ordered HfTe0.75Se1.25 (Pm, No. 6) was studied in r2SCAN, where its average volume per atom equals 27.9 A^3/atom.
C20H8N2S4 (P2_1, No. 4) (under 4.5 GPa) was studied in rVV10, where its computed energy band gap equals 1.44 eV.
DySH (P-6m2, No. 187) was studied in PBEsol, where its DOS within ~0.2 eV of E_F equals 2.145 states/eV per atom, its avg. Fermi velocity v_F equals 0.293 10⁵ m/s, its spin polarisation of the electronic states near the Fermi level equals -99.14 % and its highest spin moment of any atom equals 4.836 μ_B.
Ni3Fe4 intermetallic (I4/mmm, No. 139) was studied in mBEEF, where its magnetization M equals 1.91 μ_B/atom.